Pb2VBr6 (C2/m) (in the VPb2I6 lattice) was studied in rMS-RPBEl, where its calculated band gap equals 1.6 eV.

Within rev-vdW-DF2, InTl4Br3I2 (C2/m) is found to have a calculated band gap of 1.7 eV.

Within GFN1-xTB (tight binding), CSi11 (Pmm2) (remark: doubtful: so small a gap may close between the k-points) is found to have a calculated band gap of 0.0 eV.

Within HISS+SOC, W3Ta2Ti (Cmm2) is found to have a calculated band gap of 0.0 eV.